First-principles data

1. PtAl2 (Fm-3m), interstitial I, I takes a site of Pt and pushes that atom out, under 1 bar each of HI and H2, if no compound forms: r2SCAN+rVV10 on rescaled r2SCAN geometries (remark: not checked against measurements; the lowest interstitial has a host atom off its site, which may take a high barrier to reach; in the undisturbed crystal it would dissolve less, bind to vacancies much more strongly and perhaps move faster) log₁₀ solubility of I (I/host atomic ratio) at 100 °C -33.6, log₁₀ solubility of I (I/host atomic ratio) at 400 °C -20.7, log₁₀ solubility of I (I/host atomic ratio) at 800 °C -14.6
2. Ni3Al (#221), interstitial I, host Al forced off its site and replaced there by I, exposed to 1 bar I2 gas, compound formation suppressed: r2SCAN+rVV10 on rescaled r2SCAN geometries (remark: not checked against measurements; run without spin, though r2SCAN would give the crystal moments; the lowest interstitial has a host atom off its site, which may take a high barrier to reach; in the undisturbed crystal it would dissolve less, bind to vacancies much more strongly and perhaps move faster; the small cell strains the interstitial, raising its energy) log₁₀ solubility of I (I/host atomic ratio) at 100 °C -90.0, log₁₀ solubility of I (I/host atomic ratio) at 400 °C -51.4, log₁₀ solubility of I (I/host atomic ratio) at 800 °C -33.5
3. Al (Fm-3m), I trapped at a vacancy, vacancies in equilibrium, under 1 bar of I2, if no compound forms: PBEsol on rescaled r2SCAN geometries (remark: not checked against measurements) log₁₀ solubility of I (I/host atomic ratio) at 100 °C -36.5, log₁₀ solubility of I (I/host atomic ratio) at 400 °C -22.2, log₁₀ solubility of I (I/host atomic ratio) at 800 °C -15.5